According to r2SCAN, K$_4$O$_7$P$_2$ [P6$_3$/mmc] has a formation energy of -2.42 eV per atom. Measurements on K4O7P2 (phase not stated) find a formation enthalpy of -3202 kJ/mol.

At the r2SCAN level, Li5ON [Imm2] shows a net magnetic moment of 0.00 μB per atom.

At the r²SCAN+U level, BaCaCo$_2$O$_5$ [P4mm] shows a net magnetic moment of 0.13 μB per atom.

According to LDA, EuGaIrSn [Cmc2$_1$] has a density of 11.05 g/cm³ and a states at Fermi level of 1.10 per eV per atom.

At the PBE level, CoSi3BP4 [P1] shows a volume of 14.8 Å³ per atom.

According to r²SCAN fit to orders, Cr$_5$NaSe$_8$ [C2/m] has a magnon bandwidth by the fit to orders of 70 meV, a Curie-Weiss temperature by the fit to orders of 234 K and a spin-wave stiffness by the fit to orders of 78 meV Å².

At the r²SCAN+rVV10 level, NaZn4Sb3 [P63/mmc] shows a density of 5.56 g/cm³, an energy above competing phases of 18 meV/atom, a cohesive energy of 2.19 eV/atom and a states at Fermi level of 0.04 per eV per atom.

According to HSEsol, Cl$_{24}$K$_{10}$Pd$_5$ [P4/mmm] has a computed band gap of 1.71 eV.